Computed values

## HfxTi1−xO2 (x = 0.625) (space group No. 14), randomly substituted solid solution
r²SCAN results
heat of formation: -3.6 eV per atom

## Zr0.75Sc0.25B12 (space group Fm-3m), random alloy
r²SCAN results
heat of formation: -0.2 eV per atom

## U2SbN2 (space group I4/mmm)
r²SCAN results
heat of formation: -1.5 eV per atom

## NiSeO3 (space group C2/m)
r2SCAN+U+rVV10 results
heat of formation: -1.0 eV per atom
expt.: NiSeO3 (phase not stated): formation enthalpy = -135.6 kcal/mol (298 K)

## vacancy-ordered double perovskite Cs2PtBr6 (space group Fm-3m)
r2SCAN+rVV10 results
heat of formation: -1.2 eV per atom

## RbPaCl6 (space group R-3m)
r2SCAN+rVV10 results
heat of formation: -2.3 eV per atom

## tetragonal BeZnTe2 (space group No. 122)
r2SCAN+rVV10 results
heat of formation: -0.5 eV per atom

## NixCo1−xAl (x = 0.5) (space group No. 221), randomly substituted solid solution
r²SCAN results
heat of formation: -0.6 eV per atom

## ferroelectric LiNbO3 (space group R3c)
r²SCAN results
heat of formation: -2.8 eV per atom
expt.: formation enthalpy = -1365.2 kJ/mol (hexagonal, 298 K)

## Co2Fe0.5Mn0.5Al (space group No. 225), randomly substituted solid solution
r²SCAN results
heat of formation: -0.4 eV per atom

## rhombohedral Zr4ScSe8 (space group No. 166)
r²SCAN results
heat of formation: -1.7 eV per atom

## CuAl(Te1−xSx)2 (x = 0.896) (space group No. 122), randomly substituted solid solution
r2SCAN+rVV10 results
heat of formation: -0.9 eV per atom

## monoclinic Ru2Gd5O12 (space group No. 12)
r²SCAN results
heat of formation: -2.9 eV per atom

## bromellite (BeO)
r²SCAN results
heat of formation: -3.0 eV per atom
expt.: formation enthalpy = -610.9 kJ/mol (hexagonal, 293 K)

## rhombohedral IrLu6O12 (space group No. 148)
r²SCAN results
heat of formation: -3.2 eV per atom

## Ti5Se2Te2 (space group I4/m), random alloy
r²SCAN results
heat of formation: -1.0 eV per atom